1. reaction Ru(O2CH)2(g) + e⁻ → Ru(O2CH)(g) + O2CH⁻(g): r2SCAN-D4//ωB97X-D3(BJ) (remark: not checked against measurements) 0 K thermochemical limit for the reaction 1.24 eV
2. CH3N adsorbed on Al/Ni-terminated NiAl(110): rev-vdW-DF2 (remark: this method missed its lab check) formation energy (gas-phase references: CH4, NH3, H2) 0.54 eV
3. Mo(110) slab with a p(2×1) array of O adatoms in threefold-coordinated hollows (½ monolayer), C atom (bonded to 2 H and 2 C; one of 2 alike) of intact adsorbed butanal, coverage 0.89 per nm²: r2SCAN+rVV10 d(C–H) 1.10 Å, min. C-C bond distance 1.52 Å, longest C–C bond length 1.53 Å, height above the topmost non-hydrogen atom of the adsorbate-free surface 2.5 Å
4. InP in F-43m, germanium replacing phosphorus at the intrinsic stacking fault on the (111) plane, charge -1, relative to its site in the bulk on the polar fault's lower-energy side: HSE06 on r2SCAN geometries (VASP) (remark: not checked against measurements; uncertain by about 0.005 eV from the potential step across the fault) site energy at 0.4 Å from the fault center toward the anion face (hexagonal stacking) 0.027 eV, segregation energy in a hexagonally stacked layer 3.0 Å from the fault centre towards the cation face 0.038 eV, relative defect energy ΔE at a cubic (k) site 3.9 Å from the fault mid-plane towards the anion-polar face 0.005 eV